- C23H12F3NO6Se4 in P-1, triclinic: HSE06+D3(BJ) (remark: doubtful: it includes the strain energy of another functional's geometry) ΔH_f -0.26 eV atom⁻¹
- Al2Ga6P2Sb5As in Cm, monoclinic: r²SCAN V/N 25.9 A^3/atom